First-principles data

* GeI4 (I-43m): DFT-HSE06 calculated band gap 2.16 eV
* cesium scandium oxide CsScO<sub>2</sub> (P6<sub>3</sub>/mmc): DFT-HSE06 calculated band gap 3.80 eV
* lithium yttrium phosphide Li<sub>3</sub>Y<sub>2</sub>P<sub>3</sub> (R-3m), start: HSE06: GW (G0W0 from HSE06) calculated band gap 0.63 eV
* Ge (P63/mcm): DFT-PBE calculated band gap 0.00 eV
* Cu<sub>3</sub>AsS<sub>3</sub> (R3c): DFT-r2SCAN calculated band gap 1.26 eV; vs measured: Cu3AsS3 (phase not stated): band gap 1.0 eV
* Zr<sub>2</sub>N<sub>2</sub>Te (I4/mmm): r²SCAN+rVV10 calculated band gap 0.16 eV
* sodium cobalt nitride NaCoN (Cmcm): DFT-r2SCAN calculated band gap 0.74 eV
* strontium uranium oxide SrUO<sub>4</sub> (Pbcm): DFT-r2SCAN calculated band gap 2.34 eV